First-principles data

Formula; Symmetry; System; Theory; Remark; Result
gas-phase reaction Mo(MeCp)(CO)(NO) + Si(NH2)(OSiH3)3 → MoH(NHSi(OSiH3)3)(MeCp)(CO)(NO); -; "second reactant: a molecular model of an amino group on oxide; surface modeled: silicon oxynitride"; ωB97X-D3(BJ); -; "Hirshfeld charge on the Mo in the first reactant 0.43 e; H-N distance (reacting bond in the second reactant) 1.01 Å; H-N Mayer bond order (reacting bond in the second reactant) 0.93"
alpha-quartz SiO2; -; (Ga_Si–As_Si) defect complex, charge -1, spin 1/2, about C1 symmetry, nucleus: As with 4 O at 1.69 to 1.88 Å, part of the defect and with the most spin; r2SCAN on HSE06 geometries; "this charge is never the stable one; the isotropic part lacks core polarization; in a test radical the isotropic part was over 25% off the all-electron value"; "isotropic ⁷⁵As hyperfine coupling a 3936 MHz; axial ⁷⁵As hyperfine coupling b (A∥ = a + 2b) 85.9 MHz"
β-Si3N4(0001) with NH2 and NH coverages of 6.0 and 6.0 nm⁻²; -; band of the antisymmetric Si-N stretch of NH bonded to two Si (2 modes per cell) at the reacting site before the step N-H* + HfBr4 → N-HfBr3* + HBr, 1.5 nm² cell; DFT-PBEsol; "such values missed their lab check in r2SCAN+rVV10; less sure, as it couples to atoms that were held"; harmonic wavenumber (intensity-weighted mean) 930 cm-1
OsSi; Pm-3m; free-standing 0.94 nm diameter [100] nanowire, 16 atoms per repeat, as Os8Si8; PBEsol on rescaled r2SCAN geometries; not checked against measurements; "excess energy over the bulk crystal (0 K) 0.895 eV/atom; excess energy per nominal surface area (0 K) 2.65 J/m²"
second activated complex in the rupture of the Si–N bond of Si(OH)3–NHSi(NH2)3 (a cluster mimicking silicon nitride) by OH⁻ in aqueous medium; -; "3 further explicit waters, etchant at 1 mol/L, associative path; at this point: H transfer"; B3LYP-D4/C-PCM; -; "Si-N distance (bond to the leaving group) 1.933 Å; magnitude of the imaginary frequency 1086 cm-1"
interstitial O near the interface of amorphous Al2O3 on amorphous SiO2; -; 2.6 Å into the amorphous Al2O3 from interface 1, bonded to 1 Al + 1 Si at charge +1, bonded to 1 Al + 1 Si at charge -2; DFT-r2SCAN; "one site in one model; shallow levels aren't counted; includes a wider rearrangement of the stack; the defect moves or rebonds away from this site; its depth differs with its charge"; "stable charge with the Fermi level at the VBM of amorphous Al2O3 -1 e; stable charge with the Fermi level at the CBM of amorphous Al2O3 -2 e"
Ag_6/m-HfO2(-111) with 2.3 terminal OH/nm² and 2.3 bridging OH/nm²; -; lowest form found, unreacted with the surface; DFT-PBEsol; the same calculation in r2SCAN+rVV10 missed its lab check; "binding energy per atom against isolated adatoms (positive if bound) 1.31 eV; energy to detach one atom as an isolated adatom 1.94 eV; energy per atom relative to the bulk metal 1.13 eV; binding energy per atom against free atoms (positive if bound) 1.96 eV; energy to split into adsorbed clusters of 4 and 2 atoms 1.13 eV; energy to split into adsorbed clusters of 3 and 3 atoms 2.11 eV"
anatase TiO2; I41/amd; Cr_Ti defect, charge -1, spin 3/2, about D2d symmetry, nucleus: Cr with 6 O at 1.97 to 1.98 Å, part of the defect and with the most spin; DFT-HSE06; "transition-metal guests' couplings missed their lab check; the orbital term is left out, and may be large"; "isotropic ⁵³Cr hyperfine coupling a 31.8 MHz; axial ⁵³Cr hyperfine coupling b (A∥ = a + 2b) -0.09 MHz"
polar orthorhombic (Pca21) Hf0.5Zr0.5O2 with Ce on 12.5% of the cation sites; -; (111) film at +2% biaxial strain, one quasi-random Hf14Zr14Ce4O64 cell, uniform polarization reversal with the polar and spacer layers swapping roles; DFT (LDA); not checked against measurements; "energy of the reversed state relative to the start, with the dopants left in place 5.7 meV per formula unit; spontaneous polarization (half the charge switched along c) 45.9 μC/cm²"
pre-reaction complex of the gas-phase ligand exchange PtHCl(CO)2 + BH3 → PtH2(CO)2 + BH2Cl; -; singlet; PBE0-D3(BJ)//ωB97X-D3(BJ); not checked against measurements; enthalpy at 298 K relative to the separated reactants -53.8 kJ/mol
C; Fd-3m; Be on C's site next to a vacancy of C, charge -1, spin 1/2, about Cs symmetry, nucleus: C with 3 C at 1.50 to 1.51 Å, with the most spin; r2SCAN on HSE06 geometries; -; net spin on the atom (in its Voronoi cell) 0.529 electrons
interstitial H in amorphous In-Ti oxide (In:Ti = 5:1); -; 155-atom sample no. 4, Fermi level at the conduction band minimum, against ½H2; DFT-r2SCAN; "a learned potential made the glass; not checked against measurements; includes a lasting rearrangement of the glass"; formation energy at the most stable site (charge -1, as a hydroxyl beside two trapped electrons) 0.23 eV
initially bare NbN(100), after adsorbing 1.3 H per nm²; -; 0.78 nm² cell; r2SCAN+rVV10; from a provisional projection; "mean H-Nb ICOHP (added H bonded to 1 Nb) -3.74 eV; mean H-Nb bond order ICOBI (added H bonded to 1 Nb) 0.73"
Si; -; (Co_i–B_Si) defect complex, charge 0, C3v symmetry, local vibrational mode: the highest of 2, mainly a stretch of Si-B; RPBE at r2SCAN's lattice; -; harmonic wavenumber (64-site cell, one k-point) 680 cm-1
interstitial F at the (103)[010] symmetric tilt grain boundary in C11b MoSi2; -; one solute atom per 0.99 nm²; RPBE; not checked against measurements; segregation energy from an interstitial site in bulk MoSi2 (negative if bound) (most stable site) -1.40 eV
one Cs atom on free-standing monolayer 1H-MoS2 with O substituting both S atoms of one column; -; where it lands, in a periodic sheet of 81 atoms; HSE06+rVV10 on r2SCAN+rVV10 geometries; the spin state depends on the k-mesh; "highest filled level relative to the vacuum (on the atom's side) -3.65 eV; lowest empty level relative to the vacuum (on the atom's side) -3.36 eV"